DFT results

4H-silicon carbide in No. 186, C vacancy, 4H polytype, hexagonal (h) C site, charge +2 by r²SCAN (remark: a lower structure may have been missed; this charge state may not be the stable one) → distance from the vacant site to Si (the 3 nearest Si) 2.00 Å, distance from the vacant site to Si (the 4th nearest Si) 2.04 Å
beta-silicon nitride, N vacancy, 6h N site, charge +1 by r²SCAN (remark: a lower structure may have been missed; this charge state may not be the stable one) → distance from the vacant site to Si (the 2 nearest Si) 1.74 Å, distance from the vacant site to Si (the 3rd nearest Si) 1.81 Å